Calculated properties

LAK on r2SCAN geometries run on a-InGaZnO4 (cooling rate 3 K/ps), H atom (neighbours In at 1.77 Å (which has 3 O), Ga at 1.94 Å (4 O); nearest O at 2.30 and 2.65 Å) at an O vacancy holding one H (charge 0; as H on metal; the missing O was bonded to 3 In; nearest metals In at 2.1 Å, In at 2.1 Å, In at 2.2 Å, Zn at 2.9 Å and Ga at 3.5 Å) (remark: a learned potential made the glass; it may ionize in a larger cell; this form is never the stable one in HSE06) finished: site-projected s spin magnetisation (PAW sphere) = 0.027 electrons